Relaxed structures from a DFT study of Ti substituting for Sc at the coincidence interface of Al3Sc(111) with N-terminated WC-type TaN(0001)

They can include metastable forms and reference structures, such as a clean host or a free molecule. Learned potentials proposed many of the starting structures, and made any amorphous part.

A periodic cell (Al54N48Sc17Ta36Ti), relaxed in r2SCAN with the first 36 atoms held:
156
Lattice="8.6688 5.0049 0 -8.6688 5.0049 0 -2.8896 1.6683 22.9648" pbc="T T T"
Ta -2.89 1.668 19.296
Ta -7.229 4.173 19.303
Ta -4.33 4.173 19.303
Ta -1.45 4.173 19.303
Ta 1.45 4.173 19.303
Ta -8.669 6.667 19.303
Ta -5.779 6.673 19.296
Ta -2.89 6.667 19.303
Ta 0 6.673 19.296
Ta 2.89 6.667 19.303
Ta -4.339 9.178 19.303
Ta -1.44 9.178 19.303
N -5.779 3.336 20.667
N -2.89 3.285 20.737
N 0 3.336 20.667
N -10.158 5.864 20.737
N -7.18 5.864 20.737
N -4.378 5.864 20.737
N -1.401 5.864 20.737
N 1.401 5.864 20.737
N 4.379 5.864 20.737
N -5.779 8.29 20.737
N -2.89 8.341 20.667
N 0 8.29 20.737
Al -4.363 2.518 21.874
Al -1.417 2.518 21.874
Al -5.779 4.972 21.874
Al 0 4.972 21.874
Al -7.252 7.523 21.874
Al -4.307 7.523 21.874
Al -1.473 7.523 21.874
Al 1.473 7.523 21.874
Al -2.89 9.977 21.874
Sc -8.669 5.004 22.115
Sc -2.89 5.004 22.115
Sc 2.89 5.004 22.115
Sc -2.889 1.667 1.32
Sc -5.779 6.672 1.325
Sc 0 6.673 1.32
Al 0.001 1.641 1.437
Al -7.247 4.184 1.436
Al -4.313 4.182 1.438
Al -1.469 4.186 1.434
Al 1.466 4.183 1.438
Al 4.312 4.185 1.436
Al -2.888 6.646 1.437
Al 2.891 6.644 1.435
Al -1.421 9.189 1.437
Al -1.452 2.499 3.769
Al 1.456 2.495 3.779
Sc -8.661 5.008 3.787
Al -5.779 5.016 3.779
Sc -2.896 5.008 3.787
Al -0.002 5.014 3.77
Sc 2.89 4.995 3.787
Al 5.782 5.013 3.77
Al -4.343 7.5 3.778
Al -1.435 7.503 3.77
Al 1.44 7.5 3.769
Al 4.342 7.5 3.77
Al -1.444 0.836 6.137
Al -2.891 3.335 6.138
Al -1.444 5.841 6.137
Al 1.443 5.838 6.138
Al 4.337 5.837 6.138
Al 0.003 8.34 6.138
Sc -0.003 3.34 6.174
Al 2.89 3.314 6.17
Al -7.203 5.85 6.169
Al -4.353 5.85 6.169
Sc -2.884 8.345 6.174
Sc 2.891 8.336 6.174
Al 0.042 1.682 8.526
Al 1.454 4.129 8.529
Al 4.327 4.128 8.528
Al -7.191 4.198 8.527
Al -4.365 4.197 8.528
Al -1.433 4.164 8.521
Ti -5.778 6.671 8.483
Al -2.929 6.685 8.525
Sc 0 6.673 8.499
Al 2.89 6.686 8.52
Sc 5.781 6.671 8.499
Al -1.454 9.169 8.52
Sc -2.881 5.002 10.771
Sc 2.891 5.014 10.771
Sc -0.006 10.007 10.772
Al -4.291 2.487 10.919
Al -1.48 2.475 10.919
Al 1.489 2.48 10.889
Al 0.009 5.05 10.918
Al 5.774 5.05 10.919
Al -5.777 5.054 10.889
Al -4.376 7.484 10.888
Al -1.407 7.48 10.92
Al 1.403 7.491 10.919
N -5.778 3.337 12.012
N 0.001 3.337 12.013
N -2.888 8.342 12.012
N -2.887 3.301 12.11
N -10.145 5.856 12.11
N -7.189 5.86 12.085
N -4.367 5.86 12.086
N -1.411 5.856 12.11
N 1.415 5.859 12.11
N 4.366 5.859 12.11
N -5.778 8.303 12.086
N 0 8.306 12.11
Ta -2.889 1.669 13.521
Ta -7.224 4.173 13.493
Ta -4.333 4.173 13.493
Ta -1.447 4.173 13.499
Ta 1.448 4.171 13.493
Ta -8.667 6.671 13.493
Ta -5.779 6.674 13.508
Ta -2.89 6.671 13.493
Ta 0.001 6.673 13.521
Ta 2.89 6.67 13.498
Ta -4.336 9.176 13.493
Ta -1.441 9.178 13.499
N -5.779 3.337 14.948
N 0.001 3.337 14.948
N -2.889 8.341 14.948
N -2.89 3.342 14.957
N -10.108 5.837 14.957
N -7.227 5.837 14.953
N -4.331 5.837 14.952
N -1.45 5.837 14.957
N 1.45 5.836 14.957
N 4.33 5.836 14.957
N -5.779 8.345 14.952
N 0.001 8.347 14.957
Ta -2.889 1.668 16.405
Ta -7.223 4.171 16.399
Ta -4.335 4.171 16.399
Ta -1.444 4.17 16.401
Ta 1.445 4.17 16.399
Ta -8.668 6.673 16.399
Ta -5.779 6.673 16.402
Ta -2.89 6.673 16.399
Ta 0 6.673 16.405
Ta 2.89 6.673 16.401
Ta -4.334 9.175 16.399
Ta -1.445 9.175 16.401
N -5.779 3.337 17.845
N -2.89 3.34 17.85
N 0 3.336 17.845
N -10.111 5.837 17.85
N -7.226 5.837 17.849
N -4.332 5.837 17.849
N -1.448 5.837 17.85
N 1.448 5.837 17.85
N 4.332 5.837 17.85
N -5.779 8.344 17.849
N -2.89 8.341 17.845
N 0.001 8.345 17.85

A periodic cell (Al54N48Sc17Ta36Ti), relaxed in r2SCAN with the first 36 atoms held:
156
Lattice="8.6688 5.0049 0 -8.6688 5.0049 0 -2.8896 1.6683 22.9648" pbc="T T T"
Ta -2.89 1.668 19.296
Ta -7.229 4.173 19.303
Ta -4.33 4.173 19.303
Ta -1.45 4.173 19.303
Ta 1.45 4.173 19.303
Ta -8.669 6.667 19.303
Ta -5.779 6.673 19.296
Ta -2.89 6.667 19.303
Ta 0 6.673 19.296
Ta 2.89 6.667 19.303
Ta -4.339 9.178 19.303
Ta -1.44 9.178 19.303
N -5.779 3.336 20.667
N -2.89 3.285 20.737
N 0 3.336 20.667
N -10.158 5.864 20.737
N -7.18 5.864 20.737
N -4.378 5.864 20.737
N -1.401 5.864 20.737
N 1.401 5.864 20.737
N 4.379 5.864 20.737
N -5.779 8.29 20.737
N -2.89 8.341 20.667
N 0 8.29 20.737
Al -4.363 2.518 21.874
Al -1.417 2.518 21.874
Al -5.779 4.972 21.874
Al 0 4.972 21.874
Al -7.252 7.523 21.874
Al -4.307 7.523 21.874
Al -1.473 7.523 21.874
Al 1.473 7.523 21.874
Al -2.89 9.977 21.874
Sc -8.669 5.004 22.115
Sc -2.89 5.004 22.115
Sc 2.89 5.004 22.115
Sc -2.89 1.668 1.319
Sc -5.779 6.671 1.319
Sc -0.001 6.671 1.318
Al 0.001 1.64 1.433
Al -7.249 4.184 1.431
Al -4.314 4.182 1.435
Al -1.466 4.183 1.432
Al 1.468 4.183 1.433
Al 4.311 4.185 1.431
Al -2.889 6.648 1.434
Al 2.89 6.644 1.432
Al -1.423 9.188 1.434
Al -4.326 2.497 3.771
Al -1.451 2.498 3.77
Al 1.452 2.497 3.768
Al -5.778 5.012 3.771
Sc -2.89 5.003 3.769
Al -0.001 5.013 3.771
Sc 2.89 5.003 3.776
Al 5.779 5.01 3.768
Al -4.34 7.5 3.77
Al -1.437 7.5 3.771
Al 1.439 7.503 3.767
Sc 0 10.008 3.776
Al -2.889 3.335 6.131
Al 2.888 3.329 6.129
Al -7.22 5.842 6.13
Al -4.335 5.838 6.131
Al -1.443 5.838 6.132
Al 1.441 5.843 6.13
Al 4.341 5.838 6.13
Al 7.219 5.839 6.13
Al 0.002 8.334 6.129
Sc -5.769 3.342 6.184
Sc -0.008 3.342 6.184
Sc -2.889 8.33 6.185
Al -0.004 1.684 8.525
Al -7.207 4.167 8.526
Al 1.431 4.167 8.524
Al 4.347 4.158 8.526
Sc -5.782 6.675 8.495
Sc 0.006 6.675 8.495
Al 2.895 6.689 8.525
Sc 5.78 6.667 8.495
Al -1.454 9.163 8.524
Al -4.327 4.173 8.567
Al -1.45 4.174 8.567
Al -2.889 6.666 8.566
Ti -2.888 5.005 10.694
Sc -8.667 5.005 10.785
Sc 2.891 5.005 10.785
Al -4.273 2.529 10.919
Al -1.503 2.527 10.919
Al 1.507 2.468 10.927
Al -5.725 5.044 10.92
Al -0.051 5.044 10.92
Al 5.78 5.076 10.927
Al -4.341 7.444 10.919
Al -1.436 7.444 10.92
Al 1.385 7.473 10.927
N 0.004 3.336 12.008
N -2.889 8.345 12.007
N 2.888 8.341 12.008
N -2.889 3.331 12.108
N -4.339 5.843 12.108
N -1.438 5.843 12.108
N -10.143 5.864 12.106
N -7.187 5.853 12.105
N 1.41 5.853 12.106
N 4.366 5.864 12.105
N -5.772 8.304 12.105
N -0.005 8.304 12.106
Ta -2.889 1.672 13.518
Ta -7.226 4.172 13.497
Ta -4.329 4.174 13.499
Ta -1.449 4.174 13.498
Ta 1.448 4.172 13.497
Ta -8.668 6.671 13.496
Ta -5.775 6.672 13.518
Ta -2.889 6.668 13.498
Ta -0.003 6.672 13.518
Ta 2.89 6.671 13.496
Ta -4.336 9.177 13.497
Ta -1.442 9.177 13.497
N -5.779 3.337 14.949
N 0 3.337 14.949
N -2.889 8.342 14.949
N -2.889 3.342 14.958
N -10.109 5.837 14.957
N -7.228 5.837 14.957
N -4.33 5.837 14.958
N -1.449 5.837 14.959
N 1.449 5.837 14.957
N 4.331 5.837 14.957
N -5.779 8.346 14.957
N 0.001 8.346 14.957
Ta -2.889 1.668 16.405
Ta -7.223 4.17 16.4
Ta -4.335 4.17 16.401
Ta -1.444 4.17 16.401
Ta 1.445 4.17 16.4
Ta -8.669 6.673 16.4
Ta -5.779 6.673 16.405
Ta -2.889 6.673 16.401
Ta 0 6.673 16.405
Ta 2.89 6.673 16.4
Ta -4.334 9.175 16.4
Ta -1.445 9.175 16.4
N -5.779 3.336 17.846
N 0 3.336 17.846
N 4.332 5.837 17.85
N -5.779 8.345 17.85
N -2.889 8.341 17.846
N -2.889 3.339 17.851
N -10.111 5.837 17.85
N -7.227 5.837 17.85
N -4.332 5.837 17.851
N -1.447 5.837 17.851
N 1.448 5.837 17.85
N 0 8.345 17.85

A slab (Al54N48Sc17Ta36Ti), relaxed in r2SCAN with the first 36 atoms held:
156
Lattice="8.6688 5.0049 0 -8.6688 5.0049 0 0 0 34.59" pbc="T T F"
Ta 0 1.662 13.432
Ta -7.229 4.173 13.432
Ta -4.33 4.173 13.432
Ta -1.45 4.173 13.432
Ta 1.45 4.173 13.432
Ta 4.33 4.173 13.432
Ta 7.229 4.173 13.432
Ta -5.779 6.672 13.426
Ta -2.89 6.667 13.432
Ta 0 6.672 13.426
Ta 2.89 6.667 13.432
Ta 5.779 6.672 13.426
N -5.779 3.336 14.796
N 0 3.336 14.796
N 5.779 3.336 14.796
N -1.489 0.859 14.867
N 1.489 0.859 14.867
N -2.89 3.285 14.867
N 2.89 3.285 14.867
N -4.378 5.864 14.867
N -1.401 5.864 14.867
N 1.401 5.864 14.867
N 4.379 5.864 14.867
N 0 8.29 14.867
Al -4.363 2.518 16.003
Al -1.417 2.518 16.003
Al 1.417 2.518 16.003
Al 4.362 2.518 16.003
Al -5.779 4.972 16.003
Al 0 4.972 16.003
Al 5.779 4.972 16.003
Al -1.473 7.523 16.003
Al 1.473 7.523 16.003
Sc 0 -0.001 16.244
Sc -2.89 5.004 16.244
Sc 2.89 5.004 16.244
N -1.448 0.842 6.5
N 1.442 0.842 6.5
N -5.783 3.344 6.5
N -2.893 3.343 6.5
N -0.003 3.344 6.5
N 2.886 3.343 6.5
N 5.776 3.344 6.5
N -4.338 5.846 6.5
N -1.448 5.846 6.5
N 1.441 5.847 6.5
N 4.331 5.846 6.5
N -0.003 8.348 6.5
Ta 0.001 1.667 7.558
Ta -4.333 4.169 7.558
Ta -1.444 4.169 7.558
Ta 1.446 4.169 7.558
Ta 4.335 4.169 7.558
Ta -5.778 6.671 7.559
Ta -2.889 6.671 7.558
Ta 0.001 6.672 7.559
Ta 2.891 6.671 7.558
Ta 5.78 6.671 7.559
Ta -1.444 9.174 7.558
Ta 1.446 9.174 7.558
N -2.889 3.334 9.135
N 0.001 3.334 9.134
N 2.891 3.334 9.135
N -7.223 5.837 9.135
N -4.333 5.837 9.135
N -1.444 5.837 9.135
N 1.446 5.837 9.135
N 4.335 5.837 9.135
N 7.225 5.837 9.135
N -2.888 8.339 9.134
N 0.001 8.339 9.135
N 2.891 8.339 9.134
Ta -2.89 1.667 10.535
Ta 0 1.667 10.534
Ta 2.89 1.667 10.535
Ta -7.224 4.17 10.534
Ta -4.334 4.17 10.534
Ta -1.445 4.17 10.534
Ta 1.445 4.17 10.534
Ta 4.335 4.17 10.534
Ta 7.224 4.17 10.534
Ta -2.889 6.673 10.534
Ta 0 6.672 10.535
Ta 2.89 6.673 10.534
N -1.442 0.832 11.995
N -5.779 3.336 11.99
N -2.889 3.338 11.995
N 0 3.336 11.99
N 2.89 3.338 11.995
N -7.226 5.837 11.995
N -4.332 5.837 11.995
N -1.447 5.837 11.995
N 1.448 5.837 11.995
N 4.332 5.837 11.995
N -2.889 8.341 11.99
N 0 8.343 11.995
Sc -5.779 3.336 18.417
Sc 0.001 3.334 18.416
Sc -2.889 8.34 18.417
Al -1.468 0.848 18.531
Al 1.469 0.848 18.528
Al -2.89 3.302 18.525
Al 2.889 3.304 18.525
Al -4.357 5.853 18.53
Al -1.419 5.854 18.528
Al 1.421 5.853 18.53
Al 4.36 5.854 18.528
Al -0.001 8.307 18.525
Sc -2.891 1.669 20.866
Al -0.001 1.677 20.866
Sc 2.889 1.669 20.864
Al -4.341 4.166 20.865
Al -1.441 4.168 20.865
Al 1.438 4.168 20.864
Al 4.339 4.168 20.863
Al 7.217 4.167 20.866
Al -2.889 6.682 20.866
Sc -0.001 6.674 20.866
Al 2.889 6.682 20.868
Al 1.448 9.172 20.864
Sc 0 0.006 23.245
Al -1.446 2.509 23.233
Al 1.433 2.51 23.225
Al 4.343 2.511 23.225
Al -5.782 4.997 23.229
Sc -2.896 5.01 23.245
Al -0.005 5.006 23.237
Sc 2.887 5.005 23.246
Al 5.78 5.007 23.236
Al -1.447 7.514 23.233
Al 1.447 7.509 23.233
Al 4.329 7.508 23.233
Al -1.424 0.826 25.643
Al 1.422 0.829 25.625
Sc -0.008 3.344 25.574
Sc 5.779 3.344 25.573
Al -2.895 3.372 25.639
Al 2.886 3.365 25.622
Al -4.32 5.833 25.627
Al -1.475 5.831 25.644
Al 1.465 5.83 25.643
Al 4.306 5.83 25.642
Sc 2.885 8.342 25.573
Al -0.003 8.378 25.638
Ti 2.883 1.682 27.719
Sc -2.894 1.682 27.926
Sc -0.007 6.685 27.926
Al 0.058 1.659 28.09
Al 1.49 4.137 28.089
Al 4.278 4.137 28.085
Al -4.354 4.25 28.096
Al -1.49 4.205 28.086
Al 7.256 4.204 28.09
Al -7.217 4.25 28.088
Al 2.885 6.641 28.086
Al -2.958 6.663 28.093

A slab (Al54N48Sc17Ta36Ti), relaxed in r2SCAN with the first 36 atoms held:
156
Lattice="8.6688 5.0049 0 -8.6688 5.0049 0 0 0 34.59" pbc="T T F"
Ta 0 1.662 13.432
Ta -7.229 4.173 13.432
Ta -4.33 4.173 13.432
Ta -1.45 4.173 13.432
Ta 1.45 4.173 13.432
Ta 4.33 4.173 13.432
Ta 7.229 4.173 13.432
Ta -5.779 6.672 13.426
Ta -2.89 6.667 13.432
Ta 0 6.672 13.426
Ta 2.89 6.667 13.432
Ta 5.779 6.672 13.426
N -5.779 3.336 14.796
N 0 3.336 14.796
N 5.779 3.336 14.796
N -1.489 0.859 14.867
N 1.489 0.859 14.867
N -2.89 3.285 14.867
N 2.89 3.285 14.867
N -4.378 5.864 14.867
N -1.401 5.864 14.867
N 1.401 5.864 14.867
N 4.379 5.864 14.867
N 0 8.29 14.867
Al -4.363 2.518 16.003
Al -1.417 2.518 16.003
Al 1.417 2.518 16.003
Al 4.362 2.518 16.003
Al -5.779 4.972 16.003
Al 0 4.972 16.003
Al 5.779 4.972 16.003
Al -1.473 7.523 16.003
Al 1.473 7.523 16.003
Sc 0 -0.001 16.244
Sc -2.89 5.004 16.244
Sc 2.89 5.004 16.244
N -1.448 0.842 6.5
N 1.442 0.841 6.5
N -5.783 3.343 6.5
N -2.893 3.343 6.5
N -0.003 3.344 6.5
N 2.886 3.343 6.5
N 5.776 3.343 6.5
N -4.338 5.846 6.5
N -1.448 5.846 6.5
N 1.441 5.846 6.5
N 4.331 5.846 6.5
N -0.003 8.348 6.5
Ta 0.001 1.667 7.558
Ta -4.333 4.169 7.558
Ta -1.444 4.169 7.558
Ta 1.446 4.169 7.558
Ta 4.336 4.169 7.558
Ta -5.778 6.671 7.559
Ta -2.889 6.671 7.558
Ta 0.001 6.672 7.559
Ta 2.891 6.671 7.558
Ta 5.78 6.671 7.559
Ta -1.444 9.174 7.558
Ta 1.446 9.174 7.558
N -2.889 3.334 9.135
N 0.001 3.334 9.134
N 2.891 3.334 9.135
N -7.223 5.836 9.135
N -4.333 5.837 9.135
N -1.444 5.837 9.135
N 1.446 5.836 9.135
N 4.335 5.837 9.135
N 7.225 5.836 9.135
N -2.888 8.339 9.134
N 0.001 8.339 9.135
N 2.891 8.339 9.134
Ta -2.89 1.667 10.535
Ta 0 1.667 10.534
Ta 2.89 1.667 10.535
Ta -7.224 4.17 10.534
Ta -4.334 4.17 10.534
Ta -1.445 4.17 10.534
Ta 1.445 4.17 10.534
Ta 4.335 4.17 10.534
Ta 7.224 4.17 10.534
Ta -2.889 6.673 10.534
Ta 0 6.672 10.535
Ta 2.89 6.673 10.534
N -1.442 0.832 11.995
N -5.779 3.336 11.99
N -2.889 3.338 11.995
N 0 3.336 11.99
N 2.89 3.338 11.995
N -7.226 5.837 11.995
N -4.332 5.837 11.995
N -1.447 5.837 11.995
N 1.448 5.837 11.995
N 4.332 5.837 11.995
N -2.889 8.341 11.99
N 0 8.343 11.996
Sc 0 3.335 18.415
Sc -2.89 8.34 18.414
Sc 2.89 8.34 18.415
Al -1.47 0.848 18.53
Al 1.471 0.849 18.529
Al -2.89 3.301 18.525
Al 2.889 3.301 18.525
Al -4.359 5.853 18.53
Al -1.419 5.854 18.528
Al 1.421 5.854 18.531
Al 4.36 5.854 18.528
Al 0 8.307 18.525
Sc -2.886 1.672 20.874
Al -0.001 1.681 20.861
Sc 2.884 1.671 20.873
Al -4.343 4.168 20.858
Al -1.437 4.165 20.859
Al 1.434 4.165 20.86
Al 4.339 4.168 20.858
Al -2.892 6.683 20.861
Sc -0.001 6.669 20.874
Al 2.891 6.682 20.861
Al -1.452 9.17 20.859
Al 1.448 9.171 20.858
Al -4.338 2.506 23.233
Al -1.425 2.516 23.24
Al 1.422 2.516 23.239
Al 4.334 2.507 23.233
Al -5.783 5.006 23.236
Sc -2.894 5.009 23.225
Al -0.002 4.984 23.245
Sc 2.889 5.009 23.225
Al 5.779 5.007 23.237
Sc 8.666 5.004 23.225
Al -1.448 7.509 23.234
Al 1.445 7.509 23.234
Ti -0.004 3.339 25.454
Al -1.403 0.863 25.623
Al 1.395 0.863 25.622
Sc -5.782 3.341 25.561
Sc 5.774 3.341 25.561
Al -2.847 3.368 25.618
Al 2.84 3.369 25.619
Al -4.305 5.824 25.63
Al -1.447 5.792 25.623
Al 1.441 5.792 25.624
Al 4.298 5.825 25.629
Al -0.003 8.383 25.626
Sc 2.892 1.674 27.913
Sc -0.005 6.692 27.915
Sc 5.766 6.679 27.913
Al -0.004 1.713 28.02
Al -7.262 4.205 28.05
Al -1.417 4.161 28.019
Al 1.407 4.16 28.024
Al -4.302 4.197 28.059
Al 4.289 4.198 28.052
Al 7.251 4.204 28.053
Al -2.89 6.641 28.055
Al 2.881 6.643 28.055
